First-principles data

HSE06 hybrid DFT run on θ-Al2O3 (space group C2/m, #12), substitutional Hf on the Al site, charge 0, spin 1/2, on the Al site with 6 O at a mean 1.93 Å, about Cs symmetry, nucleus: O with 3 Al at 1.78 to 1.84 Å, 3.15 Å from the atom with the most spin finished: ¹⁷O HFC principal value Aii (lowest in magnitude) = -88.6 MHz, oxygen-17 hyperfine interaction tensor eigenvalue with the middle absolute value = -89.6 MHz, ¹⁷O HFC principal value Aii (greatest in magnitude) = -117 MHz, core correction A1c to the ¹⁷O Fermi-contact hyperfine coupling = 5.53 MHz
HSE06 hybrid DFT run on monoclinic HfO2, substitutional Zr on the Hf site paired with substitutional Sn on the Hf site, charge -1, spin 1/2, about C1 symmetry, nucleus: O with 3 Hf at 2.11 to 2.20 Å and 1 Sn at 2.36 Å, 2.36 Å from the atom with the most spin (remark: this charge is never the stable one) finished: ¹⁷O HFC principal value Aii (lowest in magnitude) = -43.3 MHz, oxygen-17 hyperfine interaction tensor eigenvalue with the middle absolute value = -43.5 MHz, ¹⁷O HFC principal value Aii (greatest in magnitude) = -65.8 MHz, core correction A1c to the ¹⁷O Fermi-contact hyperfine coupling = 5.30 MHz
HSE06 hybrid DFT run on monoclinic ZrO2 (space group P21/c, #14), substitutional Ta on the Zr site paired with substitutional Ge on the Zr site, charge 0, spin 1/2, about C1 symmetry, nucleus: O with 1 Ge at 1.84 Å and 2 Zr at 2.12 to 2.16 Å, 1.84 Å from the atom with the most spin (remark: this charge is never the stable one) finished: ¹⁷O HFC principal value Aii (lowest in magnitude) = -53.4 MHz, oxygen-17 hyperfine interaction tensor eigenvalue with the middle absolute value = -54.0 MHz, ¹⁷O HFC principal value Aii (greatest in magnitude) = -93.6 MHz, core correction A1c to the ¹⁷O Fermi-contact hyperfine coupling = 9.96 MHz
HSE06 hybrid DFT run on cubic Y2O3, substitutional Cl on the O site, charge 0, spin 1/2, about C1 symmetry, nucleus: O with 4 Y at 2.21 to 2.28 Å, 4.18 Å from the atom with the most spin finished: ¹⁷O HFC principal value Aii (lowest in magnitude) = -10.6 MHz, oxygen-17 hyperfine interaction tensor eigenvalue with the middle absolute value = -10.9 MHz, ¹⁷O HFC principal value Aii (greatest in magnitude) = -21.9 MHz, core correction A1c to the ¹⁷O Fermi-contact hyperfine coupling = 2.43 MHz
HSE06 hybrid DFT run on quartz (SiO2) (space group P3221, #154), interstitial Li atom paired with substitutional Sn on the Si site, charge 0, spin 1/2, about C1 symmetry, nucleus: O with 1 Si at 1.60 Å, 1 Li at 1.86 Å and 1 Sn at 2.07 Å, 2.07 Å from the atom with the most spin finished: ¹⁷O HFC principal value Aii (lowest in magnitude) = -9.47 MHz, oxygen-17 hyperfine interaction tensor eigenvalue with the middle absolute value = -9.73 MHz, ¹⁷O HFC principal value Aii (greatest in magnitude) = -13.6 MHz, core correction A1c to the ¹⁷O Fermi-contact hyperfine coupling = 0.49 MHz
HSE06 hybrid DFT run on ordered Hf0.5Zr0.5O2 (space group Pc, #7), O interstitial paired with substitutional W on the Hf site, polar orthorhombic phase, Hf and Zr in alternate (001) planes, charge -2, spin 1, about C1 symmetry, nucleus: O with 1 W at 2.08 Å, 2 Zr at 2.13 to 2.30 Å and 1 Hf at 2.24 Å, 2.08 Å from the atom with the most spin finished: ¹⁷O HFC principal value Aii (lowest in magnitude) = -0.87 MHz, oxygen-17 hyperfine interaction tensor eigenvalue with the middle absolute value = -5.09 MHz, ¹⁷O HFC principal value Aii (greatest in magnitude) = 5.14 MHz, core correction A1c to the ¹⁷O Fermi-contact hyperfine coupling = 1.62 MHz